Calculated properties

trigonal Fe5Ge(11-20) in #164, film thickness 4.0 Å by r2SCAN → E_vac − E_F 4.54 eV
tetragonal Hf5Fe4Pd(101) in #123, film thickness 6.0 Å by PBEsol → E_vac − E_F 4.00 eV
trigonal Li3TbBi2(10-10) in #164, film thickness 8.0 Å by PBEsol → E_vac − E_F 3.69 eV
tetragonal ScRu4Sn6(100) in #121, film thickness 10.2 Å by PBEsol → E_vac − E_F 4.29 eV